First-principles data

monoclinic Ga<sub>3</sub>NPAs (Cm) by PBE => electronic DOS in a window of about ±0.2 eV centered on the Fermi energy 0.014 states/eV per atom